When Al$_5$B$_2$P$_5$As$_2$ [Imm2] is calculated with BLYP, the computed minimum direct band gap is 0.780 eV.
We ran GW (G0W0 from HSE06) on Sn2SeTe [Pmn21] (+2.4% uniaxial strain along [100], other dimensions held) and found that its computed minimum direct band gap is 1.166 eV.
When half-Heusler TiPtGe is calculated with B3PW91, the computed minimum direct band gap is 2.976 eV.
When MgLi$_2$SnS$_4$ [I-42m] is calculated with PBEsol+D3(BJ), the computed minimum direct band gap is 2.203 eV.
We ran MS2 on half-Heusler ScNiSb [F-43m] and found that its computed minimum direct band gap is 1.307 eV.
We ran HSE06+D3(BJ) on C$_2$Cl$_{16}$Si$_6$ [P-1] (P = 4.5 GPa) and found that its computed minimum direct band gap is 5.757 eV.
We ran GW (G0W0 from r2SCAN) on Pb$_3$CdS$_4$ [R-3m] (lattice parameters set to Pb$_3$CdSe$_4$ values) and found that its computed minimum direct band gap is 1.246 eV.
Experiment gives CuAlS2 (I-42d) a band gap of 3.5 eV (chalcopyrite, 298 K) and a hole mass of 1.1 m_e (single crystal, heavy holes, topmost valence band V1, from exciton translation mass 1.0-1.3, exciton reflectivity analysis). When chalcopyrite CuAlS$_2$ is calculated with HSE, the computed minimum direct band gap is 3.187 eV and the harmonic mean of the directional hole effective masses is 0.792 mₑ.